Calculated properties

| Compound | Space group | Method | Result |
|---|---|---|---|
| tetragonal NbTiCoO$_6$ | P4$_2$nm, tetragonal | r2SCAN+U | electrons per atom (filled shells, O 2p) 4.9; band centre from the valence band top (filled shells, O 2p) -3.00 eV |
| SrRuF6 | C2 | HSE06 | calculated band gap 2.62 eV |
| Sr2Pd3Ga5 | Ibam | r2SCAN | resistivity times mean free path along worst axis 33.9 ×10⁻¹⁶ Ω m² |
| NaFeIn2F6 | Fm-3m | HSE06 | calculated band gap 2.95 eV |
| SmFeC2 | Amm2 | r2SCAN | elastic constant (C44) 118 GPa; elastic constant (C55) 74.8 GPa; elastic constant (C66) 78.4 GPa |
| monoclinic Ag$_2$YLa$_2$ | P2$_1$/m, monoclinic | r2SCAN | absorption of a small sphere in water (400 to 700 nm) 23 μm²/μm³; absorption of a small sphere in water (700 to 1350 nm) 4.7 μm²/μm³ |
| KC4O3SF9 | P-1 | r2SCAN+rVV10 | elastic constant (C11) 30.6 GPa; elastic constant (C12) 12.5 GPa; elastic constant (C13) 9.7 GPa; elastic constant (C22) 28.8 GPa; elastic constant (C23) 11.4 GPa; elastic constant (C33) 36.5 GPa |
| monoclinic TaK$_2$Br$_6$ | P2$_1$/c, monoclinic | r2SCAN+rVV10 | volume 31.2 Å³/atom |
| cubic AuMn$_3$N | Pm$\bar{3}$m, cubic | r2SCAN with spin–orbit coupling | orbital moments (spins along a, Mn) 0.007 μB; orbital moments (spins along a, Au) 0.075 μB; orbital moments (spins along a, N) -0.003 μB |
| rhombohedral BiLi$_2$RbI$_6$ | R$\bar{3}$, rhombohedral | HSE06 | calculated least direct gap 3.82 eV; calculated band gap with spin-orbit coupling 2.55 eV; calculated least direct gap with spin-orbit coupling 2.64 eV |
| CoRu4Al5 | P4/mmm | r2SCAN with spin–orbit coupling | magnetic anisotropy constant 0.052 MJ/m³; magnetic anisotropy energy 0.042 meV per magnetic atom |
| monoclinic MnAlO$_5$P | P2$_1$/c, monoclinic | HSE06 | sizes of the largest moments within atomic spheres (Mn) 4.24 μB |